Calculated properties

Calculations on perovskite PbTiO3 ((111) film at +2% biaxial strain, space group Cm, pseudocubic axes a ≤ b ≤ c) with PBEsol on r²SCAN+rVV10 geometries (remark: not checked against measurements) yield a mean Born effective charge of Pb along a of 3.72 e, a mean Born effective charge of Pb along b of 3.72 e, a mean Born effective charge of Pb along c of 3.43 e, a mean Born effective charge of Ti along a of 5.96 e, a mean Born effective charge of Ti along b of 5.96 e and a mean Born effective charge of Ti along c of 5.50 e.